DFT-r2SCAN predicts that the (001) face of monoclinic CaPRbS₄ (space group P2₁/m) has a specific surface energy of 0.17 J/m^2.
DFT-r2SCAN predicts that the (111̄) face of H-BLaO₃ (space group P2₁/m) has a specific surface energy of 0.64 J/m^2.
DFT-r2SCAN gives the (102) face of TiNiSi-type RuScSi a specific surface energy of 1.79 J/m^2.
r2SCAN+rVV10 predicts that the (133̄) face of monoclinic SeTe₂Zn₃ (space group Cc) has a specific surface energy of 0.46 J/m^2.
DFT-r2SCAN gives the (111) face of cubic CoHf₂ (space group Fd3̄m) (spin polarisation off) (remark: perhaps lowered by a distortion) a specific surface energy of 2.01 J/m^2.
r2SCAN+rVV10 gives the (102) face of defect chalcopyrite Ga₂HgS₄ a specific surface energy of 0.66 J/m^2.
r2SCAN+rVV10 predicts that the (0001) face of trigonal ClNdOs (space group P3̄m1) has a specific surface energy of 0.11 J/m^2.
DFT-r2SCAN predicts that the (041) surface of TaB (space group Cmcm) has a specific surface energy of 3.65 J/m^2.
DFT-r2SCAN predicts that the (111) surface of Ca2Pt2Ge (space group C2/c) has a specific surface energy of 1.03 J/m^2.
DFT-r2SCAN predicts that the (112) face of tetragonal CdGeLi₂Se₄ (space group I4̄) has a specific surface energy of 0.48 J/m^2.
DFT-r2SCAN gives the (131̄) face of monoclinic Mg₂Ni₇ (space group C2/m) a specific surface energy of 1.98 J/m^2.
DFT-r2SCAN predicts that the (11-20) surface of Li3AlH6 (space group R-3) has a specific surface energy of 0.45 J/m^2.
r2SCAN+rVV10 gives the (21̄0) face of hillite (Ca₂Zn(PO₄)₂·2H₂O) a specific surface energy of 0.81 J/m^2.
DFT-r2SCAN predicts that the (011̄8) face of rhombohedral Mg₃TlY₄ (space group R3̄m) has a specific surface energy of 1.03 J/m^2.
DFT-r2SCAN predicts that the (010) face of monoclinic NaO₄RbZn₃ (space group Cm) has a specific surface energy of 0.78 J/m^2.
DFT-r2SCAN gives the (01-12) surface of Lu2FeAl3 (space group R-3m) a specific surface energy of 1.59 J/m^2.
DFT-r2SCAN predicts that the (100) face of cubic La₂O₄Sr (space group Fd3̄m) (alternative termination) (remark: may be polar) has a specific surface energy of 1.12 J/m^2.
DFT-r2SCAN gives the (110) face of tetragonal B₂CLaRh₂ (space group I4/mmm) a specific surface energy of 1.57 J/m^2.
r2SCAN+rVV10 predicts that the (101) face of triclinic HI₃ (space group P1̄) has a specific surface energy of 0.18 J/m^2.
DFT-r2SCAN gives the (101̄0) face of hexagonal AgBi₃Zr₅ (space group P6₃/mcm) a specific surface energy of 1.06 J/m^2.
r2SCAN+rVV10 gives the (203̄) face of monoclinic Bi₂IInSe₄ (space group C2/m) a specific surface energy of 0.26 J/m^2.
r2SCAN+rVV10 gives the (012) face of monoclinic CuNaS₂ (space group P2₁/c) (remark: may be polar) a specific surface energy of 0.45 J/m^2.
DFT-r2SCAN predicts that the (133̄) face of monoclinic Mg₂S₃Zn (space group Cc) has a specific surface energy of 0.63 J/m^2.
r2SCAN+D4 predicts that the (102̄) face of monoclinic C₆N₄ (space group P2₁/c) has a specific surface energy of 0.10 J/m^2.
DFT-r2SCAN predicts that the (311) face of cubic AlCoDy₄ (space group F4̄3m) has a specific surface energy of 1.25 J/m^2.
DFT-r2SCAN gives the (110) surface of In3AlN4 (space group I-42m) a specific surface energy of 1.74 J/m^2.
DFT-r2SCAN gives the (110) surface of Na5GaGe2 (space group P21/m) a specific surface energy of 0.37 J/m^2.
DFT-r2SCAN gives the (110) face of tetragonal HgK₂S₄Sn (space group I4̄2m) a specific surface energy of 0.19 J/m^2.
DFT-r2SCAN gives the (111) face of monoclinic HfMoO₄ (space group P2/c) a specific surface energy of 1.25 J/m^2.
r2SCAN+rVV10 predicts that the (102) surface of LiSb3O4Cl2 (space group Amm2) has a specific surface energy of 0.67 J/m^2.
r2SCAN+rVV10 predicts that the (111) face of orthorhombic I (remark: perhaps lowered by a distortion) has a specific surface energy of 0.16 J/m^2.
DFT-r2SCAN predicts that the (221) surface of LaMg3H8 (space group Pm-3m) has a specific surface energy of 0.28 J/m^2.